compound & symmetry & case & functional & remark & result \\
\hline
Zr2Ti2CrN5 & I4mm & (110) surface plane, film thickness 8.7 Å & AM05 & not the ground state & electron work function 2.45 eV \\
Nb3PdS6 & R-3 & (11-20) surface plane, film thickness 8.7 Å & DFT-r2SCAN & - & DOS within ~0.2 eV of EF 0.387 states/eV per atom \\
NiCuAl2 & R3m & (11-20) surface plane, film thickness 8.2 Å & MACE-MPA-0 (machine-learned potential) & - & surface formation energy 1.24 J/m^2 \\
B1 SrS & - & (001) surface plane, film thickness 17.9 Å & PET-OMat-S (machine-learned potential) & - & surface formation energy 0.38 J/m^2 \\
WMo2CrN4 & P-6m2 & (11-20) surface, 4.2 Å film & DFT-PBEsol & - & surface formation energy 2.70 J/m^2 \\
Ta3Ni & Pm-3n & - & DFT-HSE06 & - & DOS within ~0.4 eV of EF 0.775 states/eV per atom \\
Hf2TiRu6Fe3C3 & C2/m & - & PET-OMat-S (machine-learned potential) & - & Voigt–Reuss–Hill shear modulus 153.7 GPa; aggregate Young's modulus Y (VRH) 379.6 GPa; maximum zone-centre phonon frequency ω_max of the modelled cell 722.7 cm-1; mixing enthalpy with respect to P4/mmm HfRu2FeC and P4/mmm TiRu2FeC 2.076 meV per atom; Hill-averaged Poisson ratio 0.234; polycrystalline P-wave velocity 6.440 km s⁻¹ \\
ZnV2O6 & Amm2 & neutral vacant O site (2-fold site), 36-atom simulation cell & DFT-r2SCAN & - & maximum host-atom displacement 0.500 Å \\
A15 Nb3Al & Pm-3n & Ni substituting for Al, 1 in 8 & DFT-r2SCAN & - & a 5.169 Å; average distance from the dopant site to its 12 nearest neighbors 2.867 Å; ΔV_atom/V_atom -0.812 % \\
Ca2YAgSe4 & P2/m & - & vdW-DF & - & heat of formation -1.73 eV atom⁻¹ \\
CaMnNiP2 & I-4m2 & - & HISS & - & DOS within ~0.4 eV of EF 0.209 states/eV per atom \\
P2S3 & Pmn2_1 & freestanding sheet, layer count 3 & rVV10 & - & electron affinity χ 3.91 eV \\
PdNiZnIn & F-43m & (110) surface plane, film thickness 8.7 Å & vdW-DF-cx & - & electron work function 4.72 eV \\
Y6SiTe3Se2 & C2/m & - & DFT-PBEsol & - & DOS within ~0.4 eV of EF 0.396 states/eV per atom \\
Ba2NiZn & R3m & - & r²SCAN+rVV10 & - & atomic volume 34.8 Å^3/atom \\
IrRhNi2 & I-4m2 & (100) surface plane, film thickness 3.6 Å & DFT-PBEsol & - & surface formation energy 2.80 J/m^2 \\
Ti3ZnAl2 & P4/mmm & - & DFT-HSE06 & doubtful: it includes the strain energy of another functional's geometry & heat of formation -0.35 eV atom⁻¹ \\
NiAg2Zn5 & I4/mmm & (100) surface, 6.0 Å film & DFT-PBEsol & - & electron work function 4.63 eV \\
MgIn3Ga2O8 & Imm2 & - & DFT-PBEsol & - & calculated bandgap 0.00 eV \\
FeSi2 & Cmce & W dopant on a Fe site (site 2 of 2), 1 of 8 replaced & vdW-DF2 & - & energy of substitution 1.99 eV \\
ScInS3 & P2_1/m & - & HSE06+D3 & - & average layer-to-layer distance 9.920 Å \\
AgMnZrS4 & Imma & - & DFT-PBEsol & not the ground state & net magnetization 0.54 μ_B/atom \\
Ca3Y & P4/nmm & (100) surface plane, film thickness 9.4 Å & DFT-PBEsol & - & electron work function 2.81 eV \\
CsRbI2Cl12 & R-3m & - & DFT (LDA) & - & calculated bandgap 1.41 eV \\